LDA predicts that hexagonal cesium zinc phosphide CsZnP (P$\bar{6}$m2, no. 187) has a bulk modulus K of 44 GPa.